PBEsol on rescaled r2SCAN geometries run on ScAl in Pm-3m, free-standing 4.06 nm thick (110) film, 17 atomic layers (remark: this method missed its lab check on elements' work functions) finished: work function = 3.73 eV
HSE06 ΔSCF on r2SCAN+rVV10 geometries run on Ge(100)-(2×1):H with H–Ge–Ge–H dimers, surface Ge atom (bonded to H and 2 Ge, and to O of the adsorbate; level with the adsorbate-free surface's top heavy atom) beside reacted RuO4 (split into GeHO3Ru (with GeH from the slab, on Ge) and O (on Ge)), adsorbate coverage of 0.78 per nm² (remark: its lab check passed, but had no case like this; a 3p hole stands in for the 3d one; other products may be lower) finished: Ge 3d5/2 core-level binding energy (CLBE, from the surface's pre-adsorption vacuum level, aligned to one measured peak) = 34.21 eV, Ge 3d5/2 CLS relative to the substrate component = 0.51 eV
optB88-vdW//rev-vdW-DF2 run on Al(CH3CH(CH2)CH3)2(dmap) adsorbed on Al-terminated NiAl(100), dmap: 1-dimethylamino-2-propoxide (remark: the same calculation in rev-vdW-DF2 missed its lab check on binding energies) finished: Gibbs adsorption energy within the harmonic approximation at 200 °C and 10 Pa = -1.29 eV, Gibbs adsorption energy within the harmonic approximation at 300 °C and 10 Pa = -0.97 eV, Gibbs adsorption energy within the harmonic approximation at 400 °C and 10 Pa = -0.65 eV
r2SCAN+rVV10 run on MgO(111) surface after fluorination (13.1 F in bridging sites per nm²) and adsorption of 8.7 HF per nm², cell area 0.92 nm² (remark: a rebuilt layer, which a real surface needn't reach) finished: Bader charge averaged over added fluorine atoms that each bind 4 Mg and sit over 0.6 Å below one or more of those = -0.93 e, average F-Mg bond length for added F bonded to 4 Mg (at least one of them more than 0.6 Å above the F) = 2.088 Å
DFT-HSE06 run on regular Si-N bond near the Si3N4/Si(001) interface, 1.8 Å into the amorphous Si3N4 from interface 1, total charge 0, reaction: among the atoms of Si-N + H2, a step that breaks H-H and forms Si-H, Si-H and N-H (remark: one path at one site in one model; a more direct path may be much lower; not checked against measurements) finished: relative energy of the transition state (zero: separated neutral site and H2 gas molecule) = 1.83 eV
r2SCAN+rVV10 run on an O dangling bond (backed by three Hf) with added H near the interface of amorphous HfO2 on monolayer MoS2, 1.5 Å into the amorphous HfO2 from interface 2 (remark: one site in one model; the defect moves or rebonds away from this site; a lower structure may be missing; not checked against measurements) finished: binding energy (positive if bound) relative to interstitial H 5.4 Å into the amorphous HfO2 (Fermi level at the VBM of monolayer MoS2) = 0.07 eV
DFT-r2SCAN run on Al3Zr (zirconium trialuminide) in I4/mmm, tetragonal, unsupported nanowire of diameter 0.96 nm with its axis along [110], made, D0₂₃ structure, repeat unit Al18Zr6 (24 atoms), 300 K, transport along the nanowire axis (remark: not checked against measurements; magnetic here, unlike the bulk, perhaps spuriously; functionals differ widely on its moments; another spin state competes) finished: ballistic conductance G_b = 2.08 G₀, conductance per unit cross-section in the ballistic limit = 0.220 ×10¹⁵ S/m², Sharvin conductance per unit area relative to the bulk value = 0.513, electrical conductivity normalized to the bulk value for the same constant relaxation time = 0.157, percentage of ballistic conductance carried by majority-spin electrons = 91 %
PBEsol on HSE06 geometries run on HfSiO4 (hafnium orthosilicate) in I4_1/amd, tetragonal, F–Ti defect pair (F(O)–Ti(Hf)), charge -1, spin 1, about Cs symmetry, nucleus: Ti with 7 O at 2.11 to 2.36 Å, part of the defect and with the most spin (remark: not checked against measurements; the sign means little, as η is near 1) finished: C_Q(⁴⁷Ti) = 40.5 MHz
DFT-HSE06 run on cubic gallium(III) arsenide, vacancy–H defect pair (V(Ga)–H(i)), total magnetic moment 1 μB for q = -1 and 0 μB for q = -2 (remark: such barriers missed their lab check, and real ones can be far lower) finished: electron capture barrier E_b (classical, CCD, initial charge state q = -1) = 0.75 eV, electron capture barrier from Marcus theory (initial charge state -1) = 1.12 eV, ΔE_b for h⁺ capture (Marcus), initial charge state -2 = 0.20 eV
r2SCAN+rVV10 run on Sr-deficient SrZrO3 perovskite (1 Sr vacancy and 2 H on interstitial sites per 8 f.u.), unstressed, most stable arrangement identified, Pm space group (remark: not checked against measurements) finished: oxygen character of the valence-band-edge states = 0.96, relative contribution of Zr orbitals to the CB edge = 0.84, relative contribution of Sr orbitals to the CB edge = 0.10, relative contribution of O orbitals to the CB edge = 0.06
optB88-vdW//rev-vdW-DF2 run on SiH2Cl adsorbed on Si-terminated CoSi2(111) precovered with 3.6 CO per nm², 1.12 nm² cell (remark: the same calculation in rev-vdW-DF2 missed its lab check on clean surfaces) finished: formation energy (gas-phase references: SiH4, HCl, H2) = -1.40 eV, change in E_ads with respect to the pristine surface (positive = less strongly bound) = 0.32 eV
LC-ωPBE-D3(BJ)/SMD//B3LYP-D4 run on the aqueous cleavage of the Si-H bond of SiH(GeH3)2-H (a cluster model of SiGe) by water (helped by NH3), 3 further explicit waters, etchant at 1 mol/L, associative path (remark: this method missed its lab check; in ωB97M-V/SMD it lies below a neighboring minimum, so is no barrier from that side) finished: ΔG(separated reactants → H-transfer TS3) at 25 °C = 97.6 kJ/mol